Computed values

[transition-state theory on optB88-vdW//r²SCAN+rVV10] clean (111) facet of Cu, reaction HfCp(NMe2)3 → C11H22HfN3* + H* (by C-H scission; HfCp(NMe2)3 = (cyclopentadienyl)tris(dimethylamido)hafnium) at a full inhibitor layer of ethanol (bound by EtOH → C2H5O* + ½ H2; 4.7 per nm²), 1.48 nm² periodic slab, gas held at 10 Pa (remark: not checked against measurements; a product has no bond to the surface, and might desorb; the inhibitors move aside, over an unknown barrier; with estimated vibrations): common logarithm of the rate coefficient for the reverse process (per second) at 250 °C = 11.5
[transition-state theory on HSE06-D3(BJ)//r²SCAN+rVV10] amorphous Al2O3 with 7.2×10¹⁴ OH/cm², reaction O-H* + MoOCl4 → O-MoOCl3* + HCl, 1.11 nm² periodic slab, gas held at 10 Pa (remark: r2SCAN+rVV10 missed its lab check on sticking probabilities; one patch of a glass that a learned potential made; other bonds change too; the slab has a lower form): common logarithm of the rate coefficient for the reverse process (per second) at 250 °C = 7.3, log10 γ (γ = reaction probability per collision) at 250 °C = 0.0
[transition-state theory on optB88-vdW//r²SCAN+rVV10] bare TiN(100), reaction MoCl5 → MoCl5* (between the inhibitors) at a full inhibitor layer of benzotriazole (bound by benzotriazole → C6H4N3* + ½ H2; 5.0 per nm²), less one molecule per cell,, 1.78 nm² cell, gas at 10 Pa (remark: not checked against measurements; from a constrained structure, not a true saddle; the top may be a constrained point on the way into the layer; with estimated vibrations): common logarithm of the rate coefficient for the reverse process (per second) at 400 °C = 2.1
[transition-state theory on r²SCAN+rVV10] clean (0001) facet of Ru, reaction Hf(MeCp)2Me(OMe) → C14H19HfO* + H* (by C-H scission; Hf(MeCp)2Me(OMe) = methoxo(methyl)bis(methylcyclopentadienyl)hafnium) at a full inhibitor layer of butanal (bound by butanal → C4H7O* + ½ H2; 3.8 per nm²), 1.57 nm² periodic slab, gas held at 10 Pa (remark: not checked against measurements; a product has no bond to the surface, and might desorb; the inhibitors move aside, over an unknown barrier; with estimated vibrations): common logarithm of the rate coefficient for the reverse process (per second) at 250 °C = 10.2
[transition-state theory on optB88-vdW//r²SCAN+rVV10] clean (110) facet of W, reaction Mo(CO)6 → Mo(CO)5* + CO*, 1.13 nm² periodic slab, gas held at 10 Pa (remark: r2SCAN+rVV10 missed its lab check on sticking probabilities; from a constrained structure, not a true saddle; with estimated vibrations): common logarithm of the rate coefficient for the reverse process (per second) at 250 °C = 7.3, log10 γ (γ = reaction probability per collision) at 250 °C = 0.0
[transition-state theory on r²SCAN+rVV10] amorphous HfO2 with 6.7×10¹⁴ OH/cm², reaction [C6H6N]* + Hf(MeCp)2Me2 → Me* + [C6H6N]Hf(MeCp)2Me (Hf(MeCp)2Me2 = dimethylbis(methylcyclopentadienyl)hafnium) at a full inhibitor layer of aniline (bound by aniline + OH* → C6H6N* + H2O; 4.2 per nm²), 1.19 nm² periodic slab, gas held at 10 Pa (remark: not checked against measurements; a higher saddle may lie on the way; from a constrained structure, not a true saddle; one patch of a glass that a learned potential made; with estimated vibrations): common logarithm of the rate coefficient for the reverse process (per second) at 250 °C = -9.5, log10 γ (γ = reaction probability per collision) at 250 °C = -23.2
[transition-state theory on r²SCAN+rVV10] clean (110) facet of Mo, reaction MoCl5 → MoCl4* + Cl* at a full inhibitor layer of acetic acid (bound by AcOH → C2H3O* + O* + ½ H2; 3.9 per nm²), 1.54 nm² periodic slab, gas held at 10 Pa (remark: not checked against measurements; from a constrained structure, not a true saddle; with estimated vibrations): common logarithm of the rate coefficient for the reverse process (per second) at 400 °C = 7.4, log10 γ (γ = reaction probability per collision) at 400 °C = 0.0
[transition-state theory on r²SCAN+rVV10] dehydrated amorphous SiO2 with 1.4 free OH groups per nm² and strained, exposed Si atoms, reaction B2H6 → B2H5* + H* (in which further bonds part too, opening one of the surface's Si-O bonds), 1.45 nm² periodic slab, gas held at 10 Pa (remark: this method missed its lab check on sticking probabilities; one patch of a glass that a learned potential made; other bonds change too; the slab has a lower form): common logarithm of the rate coefficient for the reverse process (per second) at 250 °C = -3.3
[transition-state theory on rev-vdW-DF2//r²SCAN+rVV10] amorphous Si3N4, surface groups: 4.3 NH2/nm² + 4.3 NH/nm², reaction N-H* + HfI4 → N-HfI3* + HI, 1.16 nm² periodic slab, gas held at 10 Pa (remark: this method missed its lab check on sticking probabilities; its edge-sharing tetrahedra may be unusually reactive; one patch of a glass that a learned potential made; other bonds change too; the adsorbed by-product has given its proton to another atom; the slab has a lower form): common logarithm of the rate coefficient for the reverse process (per second) at 250 °C = 5.9